First-principles data

| Compound | Symmetry | Case | Method | Remark | Result |
|---|---|---|---|---|---|
| (111)-oriented L12 Sc3In surface | - | slab: large | DFT-r2SCAN | - | r²SCAN adsorption energy of S -3.63 eV |
| (111)-oriented copper surface | - | - | DFT-r2SCAN | - | r²SCAN adsorption energy of S -1.236 eV |
| MnPd7 | Fm-3m | (100) surface, slab: large | DFT-r2SCAN | - | r²SCAN adsorption energy of S -2.41 eV |
| Ca2Rh3Al5 | Ibam | - | DFT-r2SCAN | −3.21 eV on another face | r²SCAN adsorption energy of S -2.564 eV |
| (103)-oriented MoSi2-type Ti2Zn surface | - | slab: large | DFT-r2SCAN | - | r²SCAN adsorption energy of S -3.73 eV |
| (001)-oriented Hf2Ni7 surface | C2/m | slab: large | DFT-r2SCAN | - | r²SCAN adsorption energy of S -2.83 eV |
| (110)-oriented Ti5AlPb2 surface | I4/mcm | - | DFT-r2SCAN | - | r²SCAN adsorption energy of S -3.98 eV |
| (110)-oriented V2WMo surface | Fm-3m | - | DFT-r2SCAN | - | r²SCAN adsorption energy of S -3.40 eV; E_ads(H) − E_ads(S) (r2SCAN) 2.39 eV |
| (310)-oriented Pd5Se2 surface | C2/c | slab: large | DFT-r2SCAN | - | r²SCAN adsorption energy of S -0.37 eV |
| BaPd3Au2 | Cmmm | slab: large | DFT-r2SCAN | −1.77 eV and −2.03 eV on other faces | r²SCAN adsorption energy of S -2.46 eV |
| YMgCu4 | F-43m | - | DFT-r2SCAN | - | r²SCAN adsorption energy of S -3.25 eV |
| (111)-oriented NpGe3 surface | Pm-3m | - | DFT-r2SCAN | - | r²SCAN adsorption energy of S -0.80 eV |
| (10-10)-oriented Pd3S2 surface | R32 | - | DFT-r2SCAN | - | r²SCAN adsorption energy of S -0.163 eV |
| LiV2N3 | Cmcm | (010) surface, slab: large | DFT-r2SCAN | - | r²SCAN adsorption energy of S -0.59 eV |